HSE06 run on magnesia, (Li_Mg–Sc_Mg) defect complex, charge +1, spin 1/2, about Cs symmetry, nucleus: O with 5 Mg at 2.14 to 2.21 Å and 1 Li at 2.32 Å, with the most spin (remark: HSE06, which gave the structure, may spread the hole too far) finished: ¹⁷O A-tensor eigenvalue of smallest magnitude = 62.7 MHz, ¹⁷O A-tensor eigenvalue of intermediate magnitude = 62.8 MHz, ¹⁷O principal hyperfine coupling constant (largest in magnitude) = -237 MHz, core-polarisation term of the isotropic ¹⁷O HFCC = 84.3 MHz
HSE06 run on α-aluminum oxide (space group R3̄c, No. 167), (Ga_Al–Hᵢ) defect complex, charge 0, spin 1/2, about C3 symmetry, nucleus: O with 3 Al at 1.85 to 1.95 Å, 1 Ga at 1.93 Å and 1 H at 2.07 Å, 2.07 Å from the atom with the most spin, mean of 3 alike (remark: this charge is never the stable one) finished: ¹⁷O A-tensor eigenvalue of smallest magnitude = -30.3 MHz, ¹⁷O A-tensor eigenvalue of intermediate magnitude = -30.3 MHz, ¹⁷O principal hyperfine coupling constant (largest in magnitude) = -64.5 MHz, core-polarisation term of the isotropic ¹⁷O HFCC = 8.64 MHz
HSE06 run on alpha-quartz silicon dioxide (space group P3₂21, No. 154), (Ga_Si–S_O) defect complex, charge 0, spin 1/2, about C1 symmetry, nucleus: O with 1 Si at 1.59 Å and 1 Ga at 1.79 Å, 2.89 Å from the atom with the most spin finished: ¹⁷O A-tensor eigenvalue of smallest magnitude = -6.17 MHz, ¹⁷O A-tensor eigenvalue of intermediate magnitude = -6.38 MHz, ¹⁷O principal hyperfine coupling constant (largest in magnitude) = -30.2 MHz, core-polarisation term of the isotropic ¹⁷O HFCC = 6.26 MHz
HSE06 run on monoclinic HfO2 (space group P21/c), In on Hf's site next to Sc on Hf's site, charge -1, spin 1/2, about C1 symmetry, nucleus: O with 2 Hf at 2.01 to 2.12 Å and 1 In at 2.11 Å, 2.93 Å from the atom with the most spin (remark: a lower, rearranged state exists) finished: ¹⁷O A-tensor eigenvalue of smallest magnitude = -0.18 MHz, ¹⁷O A-tensor eigenvalue of intermediate magnitude = -0.39 MHz, ¹⁷O principal hyperfine coupling constant (largest in magnitude) = -15.5 MHz, core-polarisation term of the isotropic ¹⁷O HFCC = 4.06 MHz
HSE06 run on monoclinic ZrO2 (space group P21/c), Nb on Zr's site next to a vacancy of O, charge +2, spin 1/2, on the O site with 3 Zr at a mean 2.09 Å, about C1 symmetry, nucleus: O with 2 Zr at 2.04 to 2.15 Å and 1 Nb at 2.10 Å, 2.1 Å from the atom with the most spin finished: ¹⁷O A-tensor eigenvalue of smallest magnitude = -4.32 MHz, ¹⁷O A-tensor eigenvalue of intermediate magnitude = 5.58 MHz, ¹⁷O principal hyperfine coupling constant (largest in magnitude) = 9.02 MHz, core-polarisation term of the isotropic ¹⁷O HFCC = 0.16 MHz
HSE06 run on zircon-type hafnium orthosilicate, (P_Si–Y_Hf) defect complex, charge -1, spin 1/2, about C1 symmetry, nucleus: O with 1 P at 1.68 Å and 2 Hf at 2.08 to 2.19 Å, 1.68 Å from the atom with the most spin (remark: this charge is never the stable one) finished: ¹⁷O A-tensor eigenvalue of smallest magnitude = -115 MHz, ¹⁷O A-tensor eigenvalue of intermediate magnitude = -116 MHz, ¹⁷O principal hyperfine coupling constant (largest in magnitude) = -196 MHz, core-polarisation term of the isotropic ¹⁷O HFCC = 20.1 MHz
HSE06 run on ordered Hf₀.₅Zr₀.₅O₂ (space group Pc, No. 7), (F_O–Si_Hf) defect complex, polar orthorhombic phase, Hf and Zr in alternate (001) planes, charge 0, spin 1/2, on the O site with 2 Hf and 1 Zr at a mean 2.11 Å, about C1 symmetry, nucleus: O with 1 Si at 1.70 Å and 2 Zr at 2.11 to 2.26 Å, 1.7 Å from the atom with the most spin (remark: this charge is never the stable one) finished: ¹⁷O A-tensor eigenvalue of smallest magnitude = -35.2 MHz, ¹⁷O A-tensor eigenvalue of intermediate magnitude = -35.4 MHz, ¹⁷O principal hyperfine coupling constant (largest in magnitude) = -53.6 MHz, core-polarisation term of the isotropic ¹⁷O HFCC = 4.01 MHz
HSE06 run on beta-gallium(III) oxide (space group C2/m, No. 12), C_O defect, charge -1, spin 1/2, on the O site with 3 Ga at a mean 1.87 Å, about Cs symmetry, nucleus: O with 3 Ga at 1.84 to 1.96 Å, 2.99 Å from the atom with the most spin finished: ¹⁷O A-tensor eigenvalue of smallest magnitude = -9.76 MHz, ¹⁷O A-tensor eigenvalue of intermediate magnitude = -9.78 MHz, ¹⁷O principal hyperfine coupling constant (largest in magnitude) = -22.5 MHz, core-polarisation term of the isotropic ¹⁷O HFCC = 3.22 MHz